Computed values

r²SCAN+U+rVV10 gives monoclinic CsCaTiCl6 [C2] a Cs 5p electron count per atom (filled states) of 6.0, a band center ε_5p − E_VBM of occupied Cs states of -7.50 eV, a Ti 3d electron count per atom (filled states) of 2.4, a band center ε_3d − E_VBM of occupied Ti states of -2.54 eV, a Cl 3p electron count per atom (filled states) of 5.6 and a band center ε_3p − E_VBM of occupied Cl states of -2.94 eV. r2SCAN meta-GGA predicts that TiPd4Zn5 [P4/mmm] has a Ti 3d electron count per atom (filled states) of 3.2, a normalized first moment of the occupied Ti 3d projected density of states about EF of -1.52 eV, a Pd 4d electron count per atom (filled states) of 9.6, a normalized first moment of the occupied Pd 4d projected density of states about EF of -3.36 eV, a Zn 3d electron count per atom (filled states) of 10 and a normalized first moment of the occupied Zn 3d projected density of states about EF of -7.48 eV. r2SCAN meta-GGA gives cubic Li3Au [Fm-3m] an Au 5d electron count per atom (filled states) of 9.9 and a normalized first moment of the occupied Au 5d projected density of states about EF of -4.59 eV. r²SCAN+U predicts that rhombohedral Cs2RbPu3F12 [R-3m] has a Cs 5p electron count per atom (filled states) of 5.9, a band center ε_5p − E_VBM of occupied Cs states of -8.81 eV, a Rb 4p electron count per atom (filled states) of 6.0, a band center ε_4p − E_VBM of occupied Rb states of -11.09 eV, a Pu 6d electron count per atom (filled states) of 0.9 and a band center ε_6d − E_VBM of occupied Pu states of -6.00 eV. r2SCAN meta-GGA predicts that tetragonal Ta5GaGe2 [I4/mcm] has a Ta 5d electron count per atom (filled states) of 4.1, a normalized first moment of the occupied Ta 5d projected density of states about EF of -2.41 eV, a Ga 4s electron count per atom (filled states) of 1.0, a normalized first moment of the occupied Ga 4s projected density of states about EF of -7.74 eV, a Ga 4p electron count per atom (filled states) of 2.4 and a normalized first moment of the occupied Ga 4p projected density of states about EF of -3.75 eV. r²SCAN+rVV10 predicts that beta-K2Te2 [P63/mmc] has a K 3p electron count per atom (filled states) of 6.0, a band center ε_3p − E_VBM of occupied K states of -13.95 eV, a Te 5s electron count per atom (filled states) of 1.8, a band center ε_5s − E_VBM of occupied Te states of -10.23 eV, a Te 5p electron count per atom (filled states) of 4.8 and a band center ε_5p − E_VBM of occupied Te states of -1.67 eV. r²SCAN+rVV10 predicts that orthorhombic Rb2NaLiTe2 [Ibam] has a Rb 4p electron count per atom (filled states) of 6.0, a band center ε_4p − E_VBM of occupied Rb states of -11.02 eV, a Te 5s electron count per atom (filled states) of 1.8, a band center ε_5s − E_VBM of occupied Te states of -9.21 eV, a Te 5p electron count per atom (filled states) of 5.3 and a band center ε_5p − E_VBM of occupied Te states of -0.82 eV. r2SCAN meta-GGA predicts that monoclinic Ba3Ag2Sn2 [C2/m] has a Sn 5p electron count per atom (filled states) of 3.7 and a normalized first moment of the occupied Sn 5p projected density of states about EF of -1.30 eV. r2SCAN meta-GGA gives orthorhombic RbBaPdF6 [Imma] a F 2p electron count per atom (filled states) of 5.7 and a band center ε_2p − E_VBM of occupied F states of -3.36 eV. r2SCAN meta-GGA gives tetragonal copper cobalt tin sulfide [I-42m] a Cu 3d electron count per atom (filled states) of 9.7, a band center ε_3d − E_VBM of occupied Cu states of -1.98 eV, a Co 3d electron count per atom (filled states) of 7.5, a band center ε_3d − E_VBM of occupied Co states of -2.77 eV, a Sn 5s electron count per atom (filled states) of 1.3 and a band center ε_5s − E_VBM of occupied Sn states of -8.90 eV. r²SCAN+U+rVV10 gives tetragonal Cs2CuHgCl6 [I4/mmm] a Cl 3p electron count per atom (filled states) of 5.6 and a band center ε_3p − E_VBM of occupied Cl states of -1.90 eV. r2SCAN meta-GGA predicts that rhombohedral La3Mg7Ag2 [R-3m] has a La 5d electron count per atom (filled states) of 2.7, a normalized first moment of the occupied La 5d projected density of states about EF of -1.15 eV, a La 4f electron count per atom (filled states) of 0.1, a normalized first moment of the occupied La 4f projected density of states about EF of -0.71 eV, an Ag 4d electron count per atom (filled states) of 9.9 and a normalized first moment of the occupied Ag 4d projected density of states about EF of -5.17 eV.